Q: What does RPBE//r2SCAN+rVV10 give for the reaction As (second layer) + Ge (top layer) → As (top layer) + Ge (second layer) (direct exchange between the top two layers; the two bonded atoms swap places directly, with no adatom or vacancy to help) on clean Ge(001)-2×1 (2.56 nm² cell) (remark: not checked against measurements)?
A: The activation barrier is 1.02 eV and the reverse barrier height Eb,rev is 1.45 eV.

Q: What does DD-r2SCAN give for Cr_Si in β-Si3N4 (net spin 3 μB at charge -1 and 4 μB at charge -2)?
A: The (-1/-2) level relative to the valence band maximum is 4.65 eV and the (-1/-2) level's depth below the conduction band minimum is 2.30 eV.

Q: What does DFT-r2SCAN give for tetragonal AgHf2 [No. 139] (r2SCAN structure)?
A: The a-axis ρ₀λ figure of merit in the constant-mean-free-path approximation is 19.3 ×10⁻¹⁶ Ω m², the ρλ along the c axis at constant λ is 24.9 ×10⁻¹⁶ Ω m² and the ρ·λ (constant-MFP model, with ρ taken as 3/Tr σ) is 20.9 ×10⁻¹⁶ Ω m².

Q: What does harmonic transition-state theory on RPBE//rev-vdW-DF2 give for the reaction RuF* → Ru* + F* on Ru(0001)?
A: The log10 of the forward rate constant in s⁻¹ at 200 °C is -0.8, the log10 of the forward rate constant in s⁻¹ at 300 °C is 1.6, the log10 of the forward rate constant in s⁻¹ at 400 °C is 3.2 and the base-10 logarithm of the per-site reverse rate constant in s⁻¹ at 300 °C and unit coverages is 9.7.

Q: What does transition-state theory on r2SCAN+rVV10 give for the reaction Hf(NMe2)4 → Hf(NMe2)3* + NMe2* (Hf(NMe2)4 = tetrakis(dimethylamido)hafnium) at a full inhibitor layer of 2,2,6,6-tetramethyl-3,5-heptanedione (enol) (bound by Hthd → C11H19O2* + ½ H2; 1.3 per nm²) on bare Cu(111) (1.48 nm² cell, gas at 10 Pa) (remark: not checked against measurements; no saddle was found; the inhibitors move aside, over an unknown barrier; the product can fall back, so it assumes a further step that takes 1 s; the products lie above the transition state; with estimated vibrations)?
A: The log10 of the net rate per site in s⁻¹ at 150 °C, ignoring competing reactions is -23.4, the log10 of the net rate per site in s⁻¹ at 250 °C, ignoring competing reactions is -22.4 and the log10 of the net rate per site in s⁻¹ at 350 °C, ignoring competing reactions is -21.8.

Task: estimate the DFT-r2SCAN result for brittle cleavage parallel to the (10-10) crystallographic plane of hexagonal TaN [No. 187] (WC-type structure) (remark: this method missed its lab check; leaves out plastic flow and lattice trapping).
Answer: Griffith fracture toughness K_Ic (min. over crack front orientations) 1.60 MPa m^0.5 and Griffith fracture toughness K_Ic (max. over crack front orientations) 1.65 MPa m^0.5

Task: estimate the LAK on r2SCAN geometries result for an O atom (bonded to 3 Ga; 3.66 Å from the defect) at interstitial H (charge -1; as H on metal; nearest metals Ga at 1.5 Å, Zn at 2.7 Å, Ga at 2.8 Å, Ga at 3.0 Å and In at 3.0 Å) in low-density amorphous InGaZnO4 (5.24 g/cm³) (remark: such values missed their lab check; a learned potential made the glass; usually not the lowest form at this charge).
Answer: ¹⁷O quadrupolar coupling constant C_Q 5.73 MHz

Task: estimate the PBE0-D3(BJ)//ωB97X-D3(BJ) result for gaseous RuF2(NH2) (name: amidodifluororuthenium) (remark: not checked against measurements).
Answer: E(neutral) − E(anion) at the anion's equilibrium geometry 2.03 eV

Q: What does r2SCAN + harmonic transition-state theory give for F migration by the interstitial mechanism in RuAl [Pm-3m] (remark: not checked against measurements; rough, as the barrier is comparable to kT; most of the impurity would be trapped at vacancies, so a measured diffusivity would be lower)?
A: The log₁₀[D(100 °C)/(m² s⁻¹)] is -8.5, the log₁₀[D(400 °C)/(m² s⁻¹)] is -8.0, the log₁₀[D(800 °C)/(m² s⁻¹)] is -7.7, the apparent activation energy of the diffusion coefficient at 400 °C is 0.09 eV and the log₁₀[D₀/(m² s⁻¹)] at 400 °C is -7.3.

Task: estimate the DFT-r2SCAN result for an O atom (neighbours In at 2.07 Å (which has 4 O), In at 2.13 Å (4 O), In at 2.40 Å (6 O); 2.1 Å from the defect) at an O vacancy (charge +1; the missing O was bonded to 4 In; nearest metals In at 1.9 Å, In at 2.1 Å, In at 2.3 Å, In at 2.8 Å and Zn at 3.8 Å) in amorphous In-Ga-Zn oxide (In:Ga:Zn = 3:1:1) (remark: not checked against measurements; a learned potential made the glass; the structure isn't a minimum in HSE06; this form is never the stable one in HSE06).
Answer: oxygen-17 isotropic hyperfine coupling (HFC) -52.8 MHz, principal ¹⁷O hyperfine coupling constant of smallest magnitude -39.2 MHz, principal value of A(¹⁷O) with the second-largest magnitude -39.4 MHz and ¹⁷O HFC tensor principal value of greatest magnitude -79.8 MHz

Q: What does HSE06 + Boltzmann transport with a constant mean free path give for tetragonal In5Hf2 [No. 127] (r2SCAN structure) (remark: the same calculation in r2SCAN missed its lab check; so anisotropic that a polycrystal's value can lie far from the mean)?
A: The nH(295 K) from the magnitude of the mean Hall coefficient is 0.889 ×10²² cm⁻³ and the μH(295 K) per nm of mean free path is 3.20 cm² V⁻¹ s⁻¹.

Task: estimate the r2SCAN-D4/SMD//B3LYP-D4 result for the aqueous oxidation of the Si-H bond of Si(NH2)3-H (a cluster model of hydrogen-rich nitride or polysilazane) by H2O2 (3 further explicit waters, etchant at 1 mol/L, multistep oxidation) (remark: this method missed its lab check; the change with temperature is unreliable; probably overstates the barrier, as another protonated group would leave first).
Answer: decadic logarithm of the Eyring–Polanyi rate per bond in s⁻¹ at 80 °C with etchant at 1 mol dm⁻³ 4.0

Task: estimate the r2SCAN+rVV10//rev-vdW-DF2 result for Mo(CH2CCH2)Cp(CO)2 adsorbed on Mo(321) (remark: the same calculation in rev-vdW-DF2 missed its lab check).
Answer: formation energy (reference phases: Mo(s), CH4(g), H2O(g), H2(g)) 8.00 eV

Q: What does B2GP-PLYP-D3(BJ)//ωB97X-D3(BJ) give for gaseous GeF(dmamp) (name: (1-dimethylamino-2-methyl-2-propoxo)fluorogermanium) (remark: not checked against measurements; the ion is at best metastable)?
A: The anion VDE (rearranged anion structure) is 0.81 eV.

Q: What does RPBE//r2SCAN+rVV10 give for (ethylcyclopentadienyl)(pyrrolyl)ruthenium adsorbed on clean W(110) (1.13 nm² cell) (remark: not checked against measurements; crowded by its periodic images; the adsorbed molecule has a nearly broken bond)?
A: The adsorption energy of the intact molecule, negative when bound is -2.51 eV.

Task: estimate the r2SCAN-D4//ωB97X-D3(BJ) result for the gas-phase dissociative electron attachment e⁻ + AlMe2(CH2SiMe3) → AlMe2 + CH2SiMe3⁻ (remark: not checked against measurements).
Answer: thermochemical threshold at 0 K 2.65 eV

Q: What does CCSD(T)//ωB97X-D3(BJ) give for the reaction BCl2(OH2)(g) + e⁻ → BCl(OH2)⁺(g) + Cl(g) + 2e⁻ (remark: not checked against measurements)?
A: The thermochemical threshold at 0 K is 11.00 eV.

Task: estimate the DFT-r2SCAN result for Ti_Sn in rutile SnO2 [No. 136] (neutral).
Answer: shortest Ti–O distance around Ti (×4) 1.99 Å, Ti–O stretching force constant for the 4 nearest O neighbors 3.5 eV/Å², Ti–O distance (5th to 6th nearest O atoms) 2.00 Å and Ti–O stretching force constant for the 5th to 6th nearest O atoms 2.3 eV/Å²

Task: estimate the PBE0-D3(BJ)//ωB97X-D3(BJ) result for gaseous SbS (name: antimony monosulfide) (remark: not checked against measurements).
Answer: vertical IP 7.82 eV, IE_ad 7.80 eV, vertical electron affinity (VEA) 1.66 eV, EA_adiab 1.81 eV and E(neutral) − E(anion) at the anion's equilibrium geometry 1.86 eV

Task: estimate the B3LYP-D4/C-PCM with no outer waters result for Pd(NO3)(H2O)3⁺ (aq) (square planar, singlet, ligand bound by 1 O; ligand, in any protonation state: nitrate).
Answer: distance between palladium and the coordinating oxygen of the ligand 2.009 Å, r_min(Pd–O_water) 2.044 Å and length of the longest palladium–water bond 2.053 Å

Task: estimate the HSE06 on r2SCAN+rVV10 geometries result for Sn-substituted perovskite CaTiO3 (4 Sn on Ti sites per 8 formula units) (one quasi-random cell, stress-free) (remark: not checked against measurements).
Answer: formation energy relative to 0.5 perovskite CaTiO3 + 0.5 perovskite CaSnO3 48.9 meV per formula unit

Q: What does LAK on r2SCAN geometries give for an O atom (bonded to 2 In and 2 Zn at 1.94 to 2.14 Å) in a-In-Zn-O (cation ratio In:Zn = 1:1) (defect-free, quenched sample 1) (remark: such values missed their lab check; a learned potential made the glass)?
A: The ¹⁷O quadrupolar coupling constant C_Q is 2.63 MHz.

Q: What does TASK on r2SCAN geometries give for SnO2 (P42/mnm) doped on the O site at an atomic ratio F/(F + O) = 1.56% (8.6×10²⁰ cm⁻³) (periodic array of neutral dopants, at the undoped r2SCAN lattice, no spin-orbit coupling) (remark: the same calculation in HSE06 missed its lab check)?
A: The Fermi level position above the VBM is 3.620 eV, the shift of the absorption edge to higher energy is 1.133 eV, the electron Drude effective mass is 0.389 m0 and the bare plasma frequency ωp is 1.75 eV.

Task: estimate the ωB97M-V//ωB97X-D3(BJ) result for Cl⁺ elimination from SiHFClBr⁺ in vacuum to yield SiHFBr (remark: not checked against measurements).
Answer: dissociation energy (T = 0 K) 6.94 eV